Computed values

A neutral oxygen monovacancy (VO) (5-fold site) in AuO2Sr in C2/m, #12 (24-atom simulation cell) was studied in r2SCAN meta-GGA, where its largest displacement of a host atom equals 0.377 angstrom.
A neutral O interstitial in Fr2CuF6 in Fm-3m (36-atom cell) was studied in r2SCAN meta-GGA, where its largest displacement of a host atom equals 0.090 angstrom.
Within r2SCAN meta-GGA, neutral interstitial oxygen (O_i) in CdIn4O8Zn in C2/m, #12 (28-atom simulation cell) is found to have a largest displacement of a host atom of 0.713 angstrom.
Neutral interstitial germanium (Ge_i) in Cu4GeP3Sr2 in P-4m2, #115 (40-atom simulation cell) was studied in r2SCAN meta-GGA, where its largest displacement of a host atom equals 1.257 angstrom.
Within r2SCAN meta-GGA, neutral hydrogen at an interstitial site (H_i) in Pt12ScSn3 in P4/mmm, #123 (32-atom simulation cell) is found to have a largest displacement of a host atom of 0.083 angstrom.
Neutral nitrogen at an interstitial site (N_i) in C4Hf2TaV in R-3m, #166 (32-atom simulation cell) was studied in r2SCAN meta-GGA, where its largest displacement of a host atom equals 1.453 angstrom.
Neutral boron at an interstitial site (B_i) in InMgPd14 in P4/mmm, #123 (32-atom simulation cell) was studied in r2SCAN meta-GGA, where its largest displacement of a host atom equals 0.191 angstrom.
Neutral interstitial gallium (Ga_i) in Al2Ga3InN6 in C222, #21 (24-atom simulation cell) was studied in r2SCAN meta-GGA, where its largest displacement of a host atom equals 1.018 angstrom.
Neutral interstitial chlorine (Cl_i) in Cl4W in C2/m, #12 (40-atom simulation cell) was studied in r2SCAN+rVV10, where its largest displacement of a host atom equals 1.302 angstrom.
A neutral O vacancy (site 4 of 4) in MgMnVP2O8F2 in P-1 (30-atom cell) was studied in r2SCAN meta-GGA, where its largest displacement of a host atom equals 0.199 angstrom.
Neutral interstitial germanium (Ge_i) in Ge4PdRh3Sr2 in P-4m2, #115 (30-atom simulation cell) was studied in r2SCAN meta-GGA, where its largest displacement of a host atom equals 1.203 angstrom.
Within r2SCAN+D3(BJ), a neutral Cl interstitial in La2H2Cl3I in P3m1 (32-atom cell) is found to have a largest displacement of a host atom of 0.403 angstrom.
Neutral interstitial oxygen (O_i) in AuNaO2 in Cmcm, #63 (48-atom simulation cell) was studied in r2SCAN meta-GGA, where its largest displacement of a host atom equals 1.229 angstrom.
Within r2SCAN meta-GGA, a neutral H interstitial in La2Y3LuO9 in P3m1 (45-atom cell) is found to have a largest displacement of a host atom of 0.524 angstrom.
A neutral Au interstitial in Sr2AuZn3 in Fmmm (36-atom cell) was studied in r2SCAN meta-GGA, where its largest displacement of a host atom equals 1.141 angstrom.
Within r2SCAN meta-GGA, neutral lithium at an interstitial site (Li_i) in As4Ga3In2Sb in I-4m2, #119 (30-atom simulation cell) is found to have a largest displacement of a host atom of 0.140 angstrom.
Within HSE06 hybrid DFT, neutral interstitial nitrogen (N_i) in AlBGaN3 in Cmc21, #36 (24-atom simulation cell) is found to have a largest displacement of a host atom of 0.670 angstrom.
Neutral carbon at an interstitial site (C_i) in Al2Fe5 in R-3m, #166 (28-atom simulation cell) was studied in r2SCAN meta-GGA, where its largest displacement of a host atom equals 0.404 angstrom.
Neutral hydrogen at an interstitial site (H_i) in Ca3InN3 in P63/m, #176 (28-atom simulation cell) was studied in r2SCAN meta-GGA, where its largest displacement of a host atom equals 0.327 angstrom.
A neutral oxygen monovacancy (VO) (site 4 of 4) in Na4O4Ti in P-1, #2 (36-atom simulation cell) was studied in r2SCAN meta-GGA, where its largest displacement of a host atom equals 0.111 angstrom.
Within r2SCAN meta-GGA, neutral interstitial arsenic (As_i) in As2K2OSc2 in I4/mmm, #139 (35-atom simulation cell) is found to have a largest displacement of a host atom of 1.222 angstrom.
Within r2SCAN meta-GGA, neutral argon at an interstitial site (Ar_i) in AtLaNiO6 in P312, #149 (27-atom simulation cell) is found to have a largest displacement of a host atom of 0.501 angstrom.
Within r2SCAN meta-GGA, neutral hydrogen at an interstitial site (H_i) in ordered Sc0.5Al0.5N in P2/m, #10 (24-atom simulation cell) is found to have a largest displacement of a host atom of 0.237 angstrom.
Within r2SCAN meta-GGA, neutral oxygen at an interstitial site (O_i) in S3Sc2 in C2/c, #15 (30-atom simulation cell) is found to have a largest displacement of a host atom of 0.929 angstrom.
Within HSE06 hybrid DFT, neutral interstitial oxygen (O_i) in Cd2K2O4Sr in C2/m, #12 (27-atom simulation cell) is found to have a largest displacement of a host atom of 0.491 angstrom.
Within r2SCAN meta-GGA, neutral krypton at an interstitial site (Kr_i) in Ag2CuPTe4 in I-4, #82 (32-atom simulation cell) (remark: doubtful: a reported test of magnetic order or of stability may not show what is said of it) is found to have a largest displacement of a host atom of 2.260 angstrom.
Neutral oxygen at an interstitial site (O_i) in ordered W0.75Mo0.25Si2 in Cmmm, #65 (24-atom simulation cell) was studied in r2SCAN meta-GGA, where its largest displacement of a host atom equals 0.209 angstrom.
Neutral interstitial antimony (Sb_i) in Sb3Zr5 in P63/mcm, #193 (48-atom simulation cell) was studied in r2SCAN meta-GGA, where its largest displacement of a host atom equals 0.191 angstrom.
Within r2SCAN+D3(BJ), a neutral C interstitial in Zr3TaS8 in R-3m (24-atom cell) is found to have a largest displacement of a host atom of 1.057 angstrom.
Neutral fluorine at an interstitial site (F_i) in Br6NaRb2Rh in P-3m1, #164 (30-atom simulation cell) was studied in r2SCAN meta-GGA, where its largest displacement of a host atom equals 1.552 angstrom.
Within r2SCAN meta-GGA, neutral interstitial gallium (Ga_i) in BiGa2Sn2 in I4/mmm, #139 (25-atom simulation cell) is found to have a largest displacement of a host atom of 0.531 angstrom.
Within r2SCAN+D3(BJ), neutral interstitial selenium (Se_i) in Pt2Se3 in C2/m, #12 (30-atom simulation cell) is found to have a largest displacement of a host atom of 0.734 angstrom.